Al5RuZr (space group P4/mmm); DFT (r2SCAN); magnitude of CQ(Ru) 0.716 MHz; highest Ru NQR frequency 0.215 MHz
Cu2LiKSe2 (space group P-3m1); r²SCAN shifted to the HSE06 gap; n∞ 2.55; electronic contribution to the dielectric constant 6.50; 589 nm refractive index 2.87; birefringence in the long-wavelength limit 0.368; 589 nm birefringence 0.613; direct absorption onset at α = 1 μm⁻¹ 1.51 eV